DFT results

With r²SCAN, we obtain for H-type La₂Si₂O₇ a longest distance from Si to its first shell of neighbours of 1.669 Å. Calculations on In₂BiAs [P-4m2] with SevenNet-0+D3(BJ) (machine-learned potential) yield a bulk modulus of 42 GPa.